First-principles data

Formula & Symmetry & Theory & Minimum optical phonon frequency ω$_{min}$ at the Γ point (imaginary modes negative) [cm⁻¹] \\
\hline
intermetallic PtNi$_2$CuAl$_4$ & P4mm & DFT (PBEsol) & 75.28 \\
intermetallic RuSn$_8$ & P$\bar{6}$2m & PET-OMat-S (machine-learned potential) & 36.98 \\